Calculations on fluorite-type platinum dialuminide [Fm-3m, no. 225] with r2SCAN+rVV10 yield a N(E) within ~0.4 eV of E_F of 0.375 states/eV per atom.